Calculated properties

Calculations on the band of the symmetric C-H stretch of CH3 bonded to N (2 modes per cell) at the reacting site before the step (O)2Hf(NEtMe)2* + H2O → (O)2Hf(NEtMe)(OH)* + HNEtMe (earlier: Hf(NEtMe)4 binds at O-H and loses NEtMe as HNEtMe, then the grafted group loses NEtMe as HNEtMe to another O-H) on amorphous SiO₂ with 4.1 OH/nm² (1.5 nm² cell) with PBEsol (remark: not checked against measurements; one small patch, and a learned potential made the glass) yield an IR band intensity per simulation cell (electric field along the surface normal) of 130 km/mol.